Calculated properties

When Ce$_{2}$Ni$_{2}$Al$_{3}$Si$_{5}$ (Cm, monoclinic) is calculated with DFT (r2SCAN), the avg. NN distance (Al) is 2.346 Å and the avg. NN distance (Si) is 2.487 Å. When Ca$_{2}$AlGaAs$_{2}$O$_{2}$ (Cm, monoclinic) is calculated with hybrid DFT (HSE06), the avg. NN distance (Al) is 1.748 Å and the avg. NN distance (Ga) is 1.869 Å. When Rb4AlIn2GaAs4O2 (P1) is calculated with hybrid DFT (HSE06), the avg. NN distance (Al) is 1.740 Å.